Calculated properties

crystal & space group & system & theory & remark & net moment [μB/atom] \\
\hline
Co2Ni3Pt5Cu6 & P1 & - & HSE06 & - & 0.49 \\
CoNiPt2 & P-1 & - & HSE06 & - & 0.95 \\
HfNbMnCo & F-43m & - & TASK & - & 0.60 \\
Cu2Ge3O8 & C2/m & (100) surface, 14.4 Å film & r2SCAN & not the ground state & 0.15 \\
Fe$_{2}$Ir$_{2}$O$_{7}$ & Fd-3m & - & r2SCAN & not the ground state & 0.73 \\
Y$_{2}$Cr$_{2}$CSi$_{2}$ & C2/m & (1 0 0) face, film thickness 4.3 Å & HSE06 & - & 1.23 \\
Ni$_{7}$Cu$_{2}$ & P-62m & (10-10) face, film thickness 11.7 Å & HSE06 & - & 0.66 \\
SrVAlS4 & P4/nbm & - & LDA & - & 0.29 \\
Fe$_{2}$PdPt$_{5}$ & I4/mmm & - & r2SCAN & not the ground state & 1.18 \\
Mn3FeCoGe3 & P6_322, No. 182 & - & rMS-RPBEl & - & 1.50 \\
Fe$_{3}$Ni & R-3m & - & r2SCAN+rVV10 & - & 2.26 \\
vanadyl difluoride & Imm2 & 2D sheet, 2-layer-thick film & LDA+U & - & 0.25 \\
FeBi2SnO6 & P21/c & (010) surface, 6.0 Å film & PBEsol+U & - & 0.40 \\
ordered FeGa$_{0.2}$Al$_{0.8}$ & P4/mmm & (1 1 0) face, film thickness 4.0 Å & PBEsol & - & 1.01 \\
nickel trifluoride & - & (11-20)-oriented slab, about 10 Å thick, with bromine in place of the outermost fluorine & HSE03 & - & 0.38 \\
ScTa$_{4}$Fe$_{5}$ & P4/mmm & (1 1 0) face, film thickness 4.3 Å & r2SCAN & - & 0.46 \\